First-principles data

With r²SCAN, we obtain for AlBa₃Ge₃ in Imm2 an average QTAIM atomic volume of Ba of 30.9 Å³, an average QTAIM atomic volume of Al of 17.4 Å³ and an average QTAIM atomic volume of Ge of 35.9 Å³.
With r²SCAN, we obtain for AlCuO₈W₂ in P2/c an average QTAIM atomic volume of Cu of 9.5 Å³, an average QTAIM atomic volume of Al of 3.3 Å³, an average QTAIM atomic volume of W of 9.0 Å³ and an average QTAIM atomic volume of O of 11.7 Å³.
With r2SCAN+rVV10, we obtain for Cu₂ScTe₃ in C2/m an average QTAIM atomic volume of Cu of 15.2 Å³, an average QTAIM atomic volume of Sc of 11.4 Å³ and an average QTAIM atomic volume of Te of 35.3 Å³.
Calculations on AgAu₅Ge in P4/mmm with r²SCAN yield an average QTAIM atomic volume of Ag of 15.6 Å³, an average QTAIM atomic volume of Au of 19.8 Å³ and an average QTAIM atomic volume of Ge of 13.1 Å³.
Calculations on Ba₂CaMoO₆ in C2/m with r²SCAN yield an average QTAIM atomic volume of Ba of 22.9 Å³, an average QTAIM atomic volume of Ca of 10.8 Å³, an average QTAIM atomic volume of Mo of 8.3 Å³ and an average QTAIM atomic volume of O of 13.8 Å³.
Calculations on Ga₅NiY₃ in P-62m with r²SCAN yield an average QTAIM atomic volume of Y of 15.8 Å³, an average QTAIM atomic volume of Ni of 17.3 Å³ and an average QTAIM atomic volume of Ga of 21.4 Å³.
Calculations on Ag₃GaMg in P2₁/c with r²SCAN yield an average QTAIM atomic volume of Mg of 6.3 Å³, an average QTAIM atomic volume of Ag of 20.7 Å³ and an average QTAIM atomic volume of Ga of 18.0 Å³.
Calculations on K₂NaZn₂H₅C₄O₁₄ in P2₁/c with r2SCAN+rVV10 yield an average QTAIM atomic volume of K of 18.7 Å³, an average QTAIM atomic volume of Na of 8.1 Å³, an average QTAIM atomic volume of Zn of 9.7 Å³, an average QTAIM atomic volume of H of 1.4 Å³, an average QTAIM atomic volume of C of 3.0 Å³ and an average QTAIM atomic volume of O of 14.7 Å³.
Calculations on Mn6FeIr in P4/mmm with r²SCAN yield an average QTAIM atomic volume of Mn of 12.3 Å³, an average QTAIM atomic volume of Fe of 14.2 Å³ and an average QTAIM atomic volume of Ir of 20.9 Å³.
Calculations on Hf₅N₂Zr₃ in Ibam with r²SCAN yield an average QTAIM atomic volume of Hf of 21.4 Å³, an average QTAIM atomic volume of Zr of 18.0 Å³ and an average QTAIM atomic volume of N of 12.1 Å³.
Calculations on AgCu₃ in Pmmm with r²SCAN yield an average QTAIM atomic volume of Cu of 12.0 Å³ and an average QTAIM atomic volume of Ag of 15.9 Å³.
Calculations on C₃₄H₃₀N₄O₂ in P-1 with r2SCAN+rVV10 yield an average QTAIM atomic volume of C of 10.6 Å³, an average QTAIM atomic volume of H of 6.2 Å³, an average QTAIM atomic volume of O of 17.5 Å³ and an average QTAIM atomic volume of N of 12.6 Å³.
Calculations on CoNiO₆Y₂ in R-3 with r2SCAN+U yield an average QTAIM atomic volume of Y of 12.2 Å³, an average QTAIM atomic volume of Ni of 7.8 Å³, an average QTAIM atomic volume of Co of 6.5 Å³ and an average QTAIM atomic volume of O of 11.2 Å³.
With r²SCAN, we obtain for Al₁₃Mn₂ in P-1 an average QTAIM atomic volume of Mn of 22.2 Å³ and an average QTAIM atomic volume of Al of 14.6 Å³.
With r²SCAN, we obtain for Au₂Ba₅Rh in Pbam an average QTAIM atomic volume of Ba of 33.1 Å³, an average QTAIM atomic volume of Rh of 40.9 Å³ and an average QTAIM atomic volume of Au of 46.0 Å³.
With r2SCAN+rVV10, we obtain for C₆H₈IN₃O₂ in P-1 an average QTAIM atomic volume of C of 8.6 Å³, an average QTAIM atomic volume of H of 5.8 Å³, an average QTAIM atomic volume of O of 16.0 Å³, an average QTAIM atomic volume of N of 11.4 Å³ and an average QTAIM atomic volume of I of 45.9 Å³.
With r²SCAN, we obtain for Ag₆Zn in R-3m an average QTAIM atomic volume of Ag of 17.4 Å³ and an average QTAIM atomic volume of Zn of 14.0 Å³.
Calculations on monoclinic HoO₁₄P₅ in C2/c with r²SCAN yield an average QTAIM atomic volume of Ho of 12.5 Å³, an average QTAIM atomic volume of P of 2.9 Å³ and an average QTAIM atomic volume of O of 16.1 Å³.
With r²SCAN, we obtain for Pt₃Si₅Sr₂ in Ibam an average QTAIM atomic volume of Sr of 16.6 Å³, an average QTAIM atomic volume of Pt of 24.3 Å³ and an average QTAIM atomic volume of Si of 15.0 Å³.
With r²SCAN, we obtain for GeO₄Zn₂ in P4₁22 an average QTAIM atomic volume of Zn of 9.6 Å³, an average QTAIM atomic volume of Ge of 6.1 Å³ and an average QTAIM atomic volume of O of 11.8 Å³.
With r2SCAN+rVV10, we obtain for CuGe₂Te₄ in P-42m an average QTAIM atomic volume of Cu of 16.7 Å³, an average QTAIM atomic volume of Ge of 22.3 Å³ and an average QTAIM atomic volume of Te of 36.1 Å³.
With r²SCAN, we obtain for MgPt₂Sc₂ in P4/mbm an average QTAIM atomic volume of Sc of 10.9 Å³, an average QTAIM atomic volume of Mg of 8.9 Å³ and an average QTAIM atomic volume of Pt of 32.3 Å³.
Calculations on Rb2SrThSe4 in P2/m with r2SCAN+rVV10 yield an average QTAIM atomic volume of Rb of 29.3 Å³, an average QTAIM atomic volume of Sr of 19.5 Å³, an average QTAIM atomic volume of Th of 22.6 Å³ and an average QTAIM atomic volume of Se of 41.7 Å³.
Calculations on Ni8ZnP2 in P-1 with r²SCAN yield an average QTAIM atomic volume of Ni of 10.6 Å³, an average QTAIM atomic volume of Zn of 11.2 Å³ and an average QTAIM atomic volume of P of 12.2 Å³.